Relaxed structures from a DFT study of Hf(CH3)Cp2 adsorbed on Hf/N-terminated HfN(100)

They can include metastable forms and reference structures, such as a clean host or a free molecule. Learned potentials proposed many of the starting structures, and made any amorphous part.

A slab (C11H13Hf61N60), relaxed in rev-vdW-DF2 with the first 60 atoms held:
145
Lattice="13.205 0 0 -6.2141 11.6514 0 0 0 25" pbc="T T F"
N 0.01 0 6
Hf 8.166 0.388 6
N 3.117 0.777 6
Hf 11.273 1.165 6
N 6.224 1.554 6
Hf 1.175 1.942 6
N 9.331 2.33 6
Hf 4.282 2.719 6
N -0.767 3.107 6
Hf 7.389 3.495 6
N 2.34 3.884 6
Hf 10.496 4.272 6
N 5.447 4.661 6
Hf 0.398 5.049 6
N 8.554 5.437 6
Hf 3.505 5.826 6
N -1.544 6.214 6
Hf 6.613 6.603 6
N 1.563 6.991 6
Hf -3.485 7.379 6
N 4.671 7.768 6
Hf -0.378 8.156 6
N 7.778 8.544 6
Hf 2.729 8.933 6
N -2.32 9.321 6
Hf 5.836 9.71 6
N 0.787 10.098 6
Hf -4.262 10.486 6
N 3.894 10.875 6
Hf -1.155 11.263 6
Hf 0.01 0 8.265
N 8.166 0.388 8.265
Hf 3.117 0.777 8.265
N 11.273 1.165 8.265
Hf 6.224 1.554 8.265
N 1.175 1.942 8.265
Hf 9.331 2.33 8.265
N 4.282 2.719 8.265
Hf -0.767 3.107 8.265
N 7.389 3.495 8.265
Hf 2.34 3.884 8.265
N 10.496 4.272 8.265
Hf 5.447 4.661 8.265
N 0.398 5.049 8.265
Hf 8.554 5.437 8.265
N 3.505 5.826 8.265
Hf -1.544 6.214 8.265
N 6.613 6.603 8.265
Hf 1.563 6.991 8.265
N -3.485 7.379 8.265
Hf 4.671 7.768 8.265
N -0.378 8.156 8.265
Hf 7.778 8.544 8.265
N 2.729 8.933 8.265
Hf -2.32 9.321 8.265
N 5.836 9.71 8.265
Hf 0.787 10.098 8.265
N -4.262 10.486 8.265
Hf 3.894 10.875 8.265
N -1.155 11.263 8.265
Hf 11.252 1.162 10.533
Hf 1.171 1.945 10.523
Hf 4.295 2.713 10.536
Hf 7.396 3.477 10.53
Hf 10.49 4.262 10.523
Hf 0.397 5.051 10.525
Hf 3.5 5.824 10.523
Hf 6.616 6.601 10.523
Hf -3.483 7.379 10.524
Hf -0.372 8.166 10.534
Hf 2.723 8.946 10.528
Hf 5.824 9.717 10.534
Hf -4.261 10.481 10.522
N 3.889 10.875 10.546
Hf -1.14 11.265 10.526
N 0.005 0.003 10.563
Hf 8.166 0.388 10.64
N 3.119 0.773 10.56
N 6.227 1.55 10.551
N 9.327 2.325 10.612
N -0.774 3.104 10.565
N 2.343 3.881 10.569
N 5.453 4.657 10.565
N 8.555 5.43 10.565
N -1.546 6.21 10.572
N 1.564 6.996 10.566
N 4.666 7.768 10.559
N 7.774 8.545 10.569
N -2.316 9.325 10.564
N 0.793 10.108 10.614
Hf 0.024 0.006 12.706
Hf 3.101 0.77 12.7
Hf -0.753 3.11 12.709
Hf 2.338 3.883 12.719
Hf 5.445 4.677 12.707
Hf 8.551 5.451 12.708
Hf -1.539 6.221 12.718
Hf 1.563 6.973 12.716
Hf 4.671 7.749 12.7
Hf 7.778 8.541 12.718
Hf -2.336 9.31 12.713
N 11.294 1.17 12.83
Hf 6.203 1.574 12.763
N 4.263 2.724 12.829
N 7.383 3.517 12.82
N 10.502 4.285 12.801
N 2.736 8.908 12.809
N 5.851 9.695 12.823
Hf 0.769 10.064 12.824
Hf 3.919 10.862 12.755
N -1.18 11.258 12.793
N 1.176 1.942 12.857
Hf 9.336 2.335 12.875
N 0.396 5.047 12.856
N 3.504 5.823 12.856
N 6.612 6.603 12.856
N -3.486 7.376 12.856
N -0.383 8.149 12.871
N -4.264 10.484 12.854
N 8.158 0.372 12.976
H 5.301 2.125 14.726
H 4.829 10.238 14.668
H 10.381 2.551 14.949
H 8.795 3.382 15.031
H -1.189 11.109 15.202
Hf 8.141 0.353 15.321
C 9.329 2.449 15.312
C 4.038 10.599 15.349
C 5.955 1.507 15.368
H 2.632 8.842 15.425
C 5.67 0.139 15.745
C 2.979 9.771 15.868
H 11.271 0.745 16.192
C 4.296 11.628 16.298
H 9.458 2.541 16.399
C 6.677 2.107 16.452
H 7 3.143 16.49
C 0.027 11.583 17.02
C 2.608 10.315 17.119
C 3.411 11.467 17.376
C 6.845 1.145 17.458
H -0.048 10.662 17.589
H 1.881 9.885 17.799
H 9.578 0.449 18.258
H 7.363 1.297 18.401

A slab (C11H13Hf61N60), relaxed in rev-vdW-DF2 with the first 60 atoms held:
145
Lattice="13.205 0 0 -6.2141 11.6514 0 0 0 25" pbc="T T F"
N 0.01 0 6
Hf 8.166 0.388 6
N 3.117 0.777 6
Hf 11.273 1.165 6
N 6.224 1.554 6
Hf 1.175 1.942 6
N 9.331 2.33 6
Hf 4.282 2.719 6
N -0.767 3.107 6
Hf 7.389 3.495 6
N 2.34 3.884 6
Hf 10.496 4.272 6
N 5.447 4.661 6
Hf 0.398 5.049 6
N 8.554 5.437 6
Hf 3.505 5.826 6
N -1.544 6.214 6
Hf 6.613 6.603 6
N 1.563 6.991 6
Hf -3.485 7.379 6
N 4.671 7.768 6
Hf -0.378 8.156 6
N 7.778 8.544 6
Hf 2.729 8.933 6
N -2.32 9.321 6
Hf 5.836 9.71 6
N 0.787 10.098 6
Hf -4.262 10.486 6
N 3.894 10.875 6
Hf -1.155 11.263 6
Hf 0.01 0 8.265
N 8.166 0.388 8.265
Hf 3.117 0.777 8.265
N 11.273 1.165 8.265
Hf 6.224 1.554 8.265
N 1.175 1.942 8.265
Hf 9.331 2.33 8.265
N 4.282 2.719 8.265
Hf -0.767 3.107 8.265
N 7.389 3.495 8.265
Hf 2.34 3.884 8.265
N 10.496 4.272 8.265
Hf 5.447 4.661 8.265
N 0.398 5.049 8.265
Hf 8.554 5.437 8.265
N 3.505 5.826 8.265
Hf -1.544 6.214 8.265
N 6.613 6.603 8.265
Hf 1.563 6.991 8.265
N -3.485 7.379 8.265
Hf 4.671 7.768 8.265
N -0.378 8.156 8.265
Hf 7.778 8.544 8.265
N 2.729 8.933 8.265
Hf -2.32 9.321 8.265
N 5.836 9.71 8.265
Hf 0.787 10.098 8.265
N -4.262 10.486 8.265
Hf 3.894 10.875 8.265
N -1.155 11.263 8.265
Hf 8.161 0.387 10.523
Hf 11.277 1.164 10.523
Hf 1.177 1.942 10.525
Hf 4.288 2.729 10.534
Hf 7.384 3.509 10.527
Hf 10.485 4.28 10.535
Hf 0.399 5.043 10.523
N 8.549 5.438 10.548
Hf 3.52 5.827 10.527
Hf -3.505 7.376 10.531
N 4.673 7.763 10.547
Hf -0.382 8.159 10.523
Hf 2.741 8.927 10.535
Hf 5.842 9.691 10.531
Hf -4.268 10.476 10.522
Hf -1.156 11.265 10.525
N 3.115 0.773 10.572
N 6.225 1.559 10.565
N 9.327 2.331 10.559
N -0.771 3.108 10.569
N 2.345 3.887 10.566
N 5.454 4.671 10.614
N -1.549 6.217 10.564
Hf 6.612 6.602 10.64
N 1.566 6.987 10.559
N 7.774 8.539 10.612
N -2.327 9.318 10.565
N 0.79 10.095 10.569
N 3.899 10.872 10.564
N -6.203 11.644 10.565
Hf 0.007 0.014 12.708
Hf 3.121 0.784 12.718
Hf 6.223 1.535 12.714
Hf 9.332 2.313 12.7
Hf -0.766 3.104 12.719
Hf 2.325 3.874 12.715
Hf -1.528 6.22 12.707
Hf 1.547 6.983 12.7
Hf -2.306 9.325 12.708
Hf 0.784 10.097 12.719
Hf 3.892 10.891 12.707
N 7.397 3.471 12.8
N 10.511 4.258 12.826
Hf 5.428 4.628 12.825
Hf 8.581 5.427 12.759
N 3.48 5.821 12.803
N -3.464 7.384 12.824
Hf 4.648 7.786 12.758
N 2.709 8.939 12.826
N 5.83 9.73 12.826
N -4.255 10.498 12.801
N 8.165 0.386 12.855
N 11.272 1.166 12.856
N 1.175 1.939 12.856
N 4.278 2.711 12.871
N 0.397 5.047 12.855
N -0.377 8.156 12.856
Hf 7.781 8.55 12.874
N -1.157 11.262 12.856
N 6.603 6.587 12.976
H 9.499 4.866 14.697
H 3.702 8.313 14.688
H -4.303 8.648 14.992
H 7.373 9.582 14.977
H 7.287 3.398 15.285
H 3.474 5.683 15.327
Hf 6.591 6.563 15.321
C 7.836 8.625 15.312
C 8.668 5.179 15.355
C 4.378 7.747 15.353
C 7.603 4.305 15.79
C 4.124 6.402 15.813
H 5.454 9.453 16.317
C 8.887 6.141 16.39
H -3.556 6.915 16.372
C 5.134 8.415 16.362
H 7.903 8.76 16.4
C 7.186 4.761 17.061
C 4.742 6.276 17.078
C 7.98 5.888 17.429
C 5.365 7.516 17.413
H 6.434 4.282 17.677
H 4.686 5.4 17.715
H 5.917 7.734 18.323
H 7.898 6.454 18.353

A slab (C11H13Hf61N60), relaxed in rev-vdW-DF2 with the first 60 atoms held:
145
Lattice="13.205 0 0 -6.2141 11.6514 0 0 0 25" pbc="T T F"
N 0.01 0 6
Hf 8.166 0.388 6
N 3.117 0.777 6
Hf 11.273 1.165 6
N 6.224 1.554 6
Hf 1.175 1.942 6
N 9.331 2.33 6
Hf 4.282 2.719 6
N -0.767 3.107 6
Hf 7.389 3.495 6
N 2.34 3.884 6
Hf 10.496 4.272 6
N 5.447 4.661 6
Hf 0.398 5.049 6
N 8.554 5.437 6
Hf 3.505 5.826 6
N -1.544 6.214 6
Hf 6.613 6.603 6
N 1.563 6.991 6
Hf -3.485 7.379 6
N 4.671 7.768 6
Hf -0.378 8.156 6
N 7.778 8.544 6
Hf 2.729 8.933 6
N -2.32 9.321 6
Hf 5.836 9.71 6
N 0.787 10.098 6
Hf -4.262 10.486 6
N 3.894 10.875 6
Hf -1.155 11.263 6
Hf 0.01 0 8.265
N 8.166 0.388 8.265
Hf 3.117 0.777 8.265
N 11.273 1.165 8.265
Hf 6.224 1.554 8.265
N 1.175 1.942 8.265
Hf 9.331 2.33 8.265
N 4.282 2.719 8.265
Hf -0.767 3.107 8.265
N 7.389 3.495 8.265
Hf 2.34 3.884 8.265
N 10.496 4.272 8.265
Hf 5.447 4.661 8.265
N 0.398 5.049 8.265
Hf 8.554 5.437 8.265
N 3.505 5.826 8.265
Hf -1.544 6.214 8.265
N 6.613 6.603 8.265
Hf 1.563 6.991 8.265
N -3.485 7.379 8.265
Hf 4.671 7.768 8.265
N -0.378 8.156 8.265
Hf 7.778 8.544 8.265
N 2.729 8.933 8.265
Hf -2.32 9.321 8.265
N 5.836 9.71 8.265
Hf 0.787 10.098 8.265
N -4.262 10.486 8.265
Hf 3.894 10.875 8.265
N -1.155 11.263 8.265
N 0.012 0.007 10.546
Hf 8.165 0.388 10.525
Hf 11.287 1.173 10.528
Hf 4.262 2.71 10.532
Hf 7.391 3.497 10.525
N 2.335 3.878 10.546
Hf 10.503 4.268 10.534
Hf 0.398 5.033 10.528
Hf 3.497 5.811 10.531
Hf 6.614 6.601 10.522
Hf -3.486 7.377 10.525
Hf -0.379 8.157 10.525
Hf 2.727 8.934 10.521
Hf 5.845 9.724 10.531
Hf -4.264 10.508 10.532
Hf -1.164 11.269 10.519
N 3.115 0.778 10.612
N 6.217 1.555 10.568
Hf 1.175 1.942 10.647
N 9.336 2.329 10.568
N -0.759 3.103 10.615
N 5.442 4.654 10.569
N 8.555 5.437 10.557
N -1.54 6.211 10.568
N 1.561 6.985 10.559
N 4.671 7.767 10.575
N 7.781 8.552 10.569
N -2.325 9.327 10.568
N 0.781 10.101 10.568
N 3.898 10.879 10.559
Hf 6.236 1.556 12.71
Hf 9.316 2.335 12.716
Hf 5.469 4.661 12.71
Hf 8.558 5.435 12.714
Hf -1.555 6.226 12.715
Hf 1.552 7.009 12.702
Hf 4.668 7.769 12.716
Hf 7.787 8.525 12.71
Hf -2.317 9.309 12.71
Hf 0.79 10.096 12.715
Hf 3.872 10.876 12.702
N 11.248 1.157 12.804
N 4.303 2.727 12.825
Hf -0.798 3.126 12.826
Hf 2.357 3.902 12.76
N 0.393 5.075 12.802
N 3.513 5.846 12.823
N 6.611 6.603 12.849
N 5.822 9.693 12.822
N -4.26 10.464 12.826
N -1.144 11.256 12.8
Hf 6.992 11.629 12.759
N 8.162 0.388 12.857
Hf 3.12 0.775 12.876
N 7.39 3.498 12.858
N 10.491 4.276 12.874
N -3.488 7.378 12.858
N -0.38 8.16 12.857
N 2.726 8.934 12.851
N 1.157 1.952 12.977
H 2.894 4.839 14.696
H 6.409 10.712 14.69
H 4.16 1.209 14.989
H -2.968 11.318 14.982
C 3.207 0.73 15.312
H 11.178 1.271 15.323
Hf 1.139 1.964 15.32
H 0.256 5.082 15.299
C 2.316 4.168 15.356
C 6.737 11.531 15.355
C 12.09 0.945 15.812
C 0.966 4.432 15.798
H -4.718 10.536 16.329
H 3.332 0.648 16.4
H 4.007 3.099 16.359
C 2.969 3.422 16.385
C -5.49 11.299 16.369
C -0.634 1.35 17.078
C 0.822 3.828 17.068
C 0.497 0.55 17.419
C 2.056 3.211 17.428
H -1.1 2.096 17.711
H -0.064 3.893 17.69
H 1.083 0.621 18.331
H 2.257 2.67 18.349
